compound; space group; theory; mean distance from Rb to its 10 nearest neighbours [Å]
CdNaO2Rb; C2/c; DFT-PBEsol; 3.154